crystal  symmetry  case  functional  electron affinity [eV]
tetragonal AlTiTaO6  P4_2nm, no. 102  (100) surface plane, 4.6 Å film  HSE06  4.2